Computed values

PBEsol gives NiPt (001) (No. 141) (t<sub>film</sub> = 3.8 Å) a surface energy of 2.39 J/m². PBEsol gives Ti<sub>2</sub>Pd<sub>2</sub>In (100) (No. 127) (t<sub>film</sub> = 11.0 Å) a surface energy of 1.98 J/m². PBEsol gives the (100) surface plane of rubidium calcium chloride (RbCaCl<sub>3</sub>) (No. 140) (t<sub>film</sub> = 3.7 Å) a surface energy of 0.28 J/m². AM05 gives HfTiGe<sub>4</sub> (010) (No. 38) (t<sub>film</sub> = 5.6 Å) (remark: doubtful: it includes the strain energy of another functional's geometry) a surface energy of 1.84 J/m². PBEsol predicts that the (010) surface of In3Al2As4Sb (Imm2) (4.3 Å film) has a surface energy of 0.51 J/m². HSE06 predicts that the (110) surface of SrMg2Au (Cmcm) (12.3 Å film) (remark: doubtful: it includes the strain energy of another functional's geometry) has a surface energy of 0.78 J/m². SevenNet-l3i5 (machine-learned potential) gives the (010) surface of In2Ga2As3Sb (Cm) (8.4 Å film) a surface energy of 0.36 J/m². PET-OMat-S (machine-learned potential) gives the (100) surface of Fe8Co2Si (C2/m) (20.6 Å film) a surface energy of 2.76 J/m². r2SCAN predicts that RuCo<sub>6</sub> (10-11) (No. 148) (t<sub>film</sub> = 8.3 Å) has a surface energy of 2.68 J/m². PBEsol gives MoNi<sub>3</sub> (10-10) (No. 194) (t<sub>film</sub> = 13.0 Å) a surface energy of 2.67 J/m². r2SCAN+SOC gives MoIr (110) (No. 123) (t<sub>film</sub> = 7.7 Å) a surface energy of 3.35 J/m². PBEsol gives the (010) surface of CaAu2Zn5 (Immm) (11.1 Å film) a surface energy of 1.01 J/m². r2SCAN predicts that NbV<sub>2</sub>C<sub>2</sub> (11-20) (No. 166) (t<sub>film</sub> = 7.5 Å) (remark: doubtful) has a surface energy of 3.17 J/m². r2SCAN predicts that CaMg<sub>2</sub>Cu<sub>4</sub> (100) (No. 139) (t<sub>film</sub> = 16.4 Å) has a surface energy of 1.25 J/m². r2SCAN+SOC gives V<sub>2</sub>Pt<sub>3</sub> (110) (No. 139) (t<sub>film</sub> = 3.8 Å) (remark: doubtful: it includes the strain energy of another functional's geometry) a surface energy of 2.57 J/m². r2SCAN+rVV10 gives CoPt<sub>2</sub>Cu<sub>4</sub> (100) (No. 71) (t<sub>film</sub> = 5.3 Å) (remark: doubtful: it includes the strain energy of another functional's geometry) a surface energy of 2.28 J/m². N12 gives the (11-20) surface of KTe (P63/mmc) (5.6 Å film) (remark: doubtful: it includes the strain energy of another functional's geometry) a surface energy of 0.16 J/m². WC gives TiFePt<sub>2</sub> (100) (No. 139) (t<sub>film</sub> = 3.8 Å) (remark: doubtful: it includes the strain energy of another functional's geometry) a surface energy of 2.71 J/m². HISS gives the (001) surface of SnO2 (Pnma) (16.9 Å film) (remark: doubtful: it includes the strain energy of another functional's geometry) a surface energy of 0.97 J/m². HSE12 gives YNiGa (010) (No. 62) (t<sub>film</sub> = 8.5 Å) (remark: doubtful: it includes the strain energy of another functional's geometry) a surface energy of 1.39 J/m². MS1 predicts that the (100) surface plane of dicopper tin trisulfide (Cu<sub>2</sub>SnS<sub>3</sub>) (No. 36) (t<sub>film</sub> = 5.7 Å) (remark: doubtful: it includes the strain energy of another functional's geometry) has a surface energy of 0.18 J/m². HSE06 predicts that Cd<sub>2</sub>Zn<sub>3</sub>S<sub>2</sub>Se<sub>3</sub> (100) (No. 44) (t<sub>film</sub> = 4.0 Å) has a surface energy of 0.28 J/m². PBEsol predicts that LaRuIrGa<sub>2</sub> (100) (No. 119) (t<sub>film</sub> = 4.4 Å) has a surface energy of 1.60 J/m². PBEsol gives NbMnCoGa (110) (No. 216) (t<sub>film</sub> = 10.4 Å) a surface energy of 2.32 J/m². PBEsol predicts that CdHgZn<sub>3</sub>Se<sub>5</sub> (100) (No. 44) (t<sub>film</sub> = 8.2 Å) has a surface energy of 0.33 J/m². PET-MAD-S 1.6 (machine-learned potential) predicts that the (100) surface of Zn2SiF8 (C2/m) (8.7 Å film) has a surface energy of 0.59 J/m². SG4 gives the (100) surface of VRuGa (I4mm) (10.5 Å film) (remark: doubtful: it includes the strain energy of another functional's geometry) a surface energy of 2.72 J/m². HSE06 gives BaCuCrAs2(1 0 0) surface (I-4m2) (4.1 Å thick) (remark: doubtful: it includes the strain energy of another functional's geometry) a surface energy of 0.66 J/m². MACE-MPA-0 (machine-learned potential) gives Ca<sub>2</sub>AuO<sub>2</sub>Br (11-20) (No. 166) (t<sub>film</sub> = 5.7 Å) a surface energy of 0.72 J/m². r2SCAN gives the (100) surface of FrGaSSe (P-1) (16.6 Å film) a surface energy of 0.37 J/m². HISS predicts that Mg<sub>2</sub>NiSi (11-20) (No. 194) (t<sub>film</sub> = 10.2 Å) (remark: doubtful: it includes the strain energy of another functional's geometry) has a surface energy of 1.20 J/m². r2SCAN gives SrNi<sub>2</sub>Ge<sub>2</sub> (101) (No. 139) (t<sub>film</sub> = 11.5 Å) a surface energy of 1.09 J/m².